First-principles data

Compound, Symmetry, Method, 589 nm index of refraction with vibration direction nearly normal to (001), Index of refraction along b at a wavelength of 589 nm, 589 nm refractive index along an indicatrix axis inclined at 7° to a
monoclinic NaVSi2O6, C2/c, r²SCAN+U shifted to the HSE06 gap, 1.70, 1.76, 1.76